Simulation summary

formula	symmetry	case	functional	result
PtAg5	P2/m	-	rVV10	electronic density of states near the Fermi level (within about 0.4 eV) 0.280 states/eV per atom
Ag2ZnGa	Cmmm	-	LDA	electronic density of states near the Fermi level (within about 0.2 eV) 0.278 states/eV per atom; mean Fermi velocity ⟨vF⟩ 10.01 10⁵ m/s
RhCu2Zn3	P4/mmm	-	PBEsol	lowest zone-centre optic mode frequency (negative when imaginary) 106.7 cm-1; 300 K lattice-scattering resistivity in the basal plane 7.245 μΩ·cm; c-axis ρe-ph at room temperature 7.365 μΩ·cm; total EPC strength λ 0.258; electron mean free path at room temperature 14.15 nm
LaYO3	P3m1	(1,1) superlattice	r²SCAN	largest normal-mode wavenumber at the simulation cell's Brillouin-zone center 493.2 cm-1